DFT (PBEsol) run on Hf3Zr2MnGaSb2 (#38), ferromagnetic finished: cell volume per atom = 20.5 Å³ per atom
DFT (PBEsol) run on CuMoF6 (copper molybdenum fluoride) (#148) finished: cell volume per atom = 13.0 Å³ per atom
HSE06 hybrid DFT run on intermetallic Ta3W3Mo2 (#71), uniaxial [001] strain of +1.2% finished: cell volume per atom = 16.5 Å³ per atom
r2SCAN meta-GGA run on ordered Hf2.5Zr0.5CP (#38), +1.5% biaxial strain parallel to (100) finished: cell volume per atom = 16.3 Å³ per atom
r2SCAN meta-GGA run on ordered AgAlS1.5Te0.5 (#5), uniaxial [001] strain of -0.8% finished: cell volume per atom = 23.2 Å³ per atom
r2SCAN meta-GGA run on RuTiTaO6 (ruthenium titanium tantalum oxide) (#102), -1% biaxial strain parallel to (001) finished: cell volume per atom = 10.9 Å³ per atom
MACE-MPA-0 (machine-learned potential) run on intermetallic Ni2CoAl4 (#166) (remark: doubtful: it relaxed to a cell whose proportions differ from the given one's by over 8%) finished: cell volume per atom = 14.7 Å³ per atom
r2SCAN meta-GGA run on intermetallic Y2Zn2Cd (#127) finished: cell volume per atom = 22.6 Å³ per atom
HSE06 hybrid DFT run on VGe2 (P6222) finished: cell volume per atom = 14.2 Å³ per atom
DFT (PBEsol) run on intermetallic Mo2Ag2CoAl3 (#99) finished: cell volume per atom = 14.8 Å³ per atom
rVV10 run on TaNbSe (P4mm), P4mm order with 54% unlike pairs finished: cell volume per atom = 19.8 Å³ per atom
r2SCAN meta-GGA run on intermetallic Na2Li2CaBi2 (#166) finished: cell volume per atom = 26.5 Å³ per atom